H-adsorbed Si(100) (θ = 10.2 H/nm², clean starting surface: p(2×2), buckled dimers), removal of one surface atom as SiH4(g), cell area 1.18 nm² by rev-vdW-DF2//r²SCAN+rVV10 (remark: not checked against measurements; a rebuilt layer, which a real surface needn't reach; an upper bound) => ΔE$_{rem}$ (minimum over sites found, any ligands supplied by the surface) 3.54 eV